Computed values

Crystal	System	Method	Remark	Isotropic part of the nitrogen-14 hyperfine tensor [MHz]	¹⁴N anisotropic hyperfine constant b (A∥ = a + 2b) [MHz]	Atomic spin population (Voronoi partitioning) [electrons]	s contribution to the site's PAW-sphere spin magnetisation [electrons]	Local p-channel spin population (PAW-sphere projection) [electrons]
w-aluminium nitride	H at an interstitial site adjacent to a Zn substitutional on Al (Hᵢ–Zn_Al), charge -1, spin 1/2, about Cs symmetry, nucleus: N with 3 Al at 1.84 to 1.88 Å, 1 Zn at 2.04 Å and 1 H at 2.07 Å, 2.07 Å from the atom with the most spin, mean of 2 alike	HSE06	this charge is never the stable one	18.0	4.41	0.081	0.007	0.057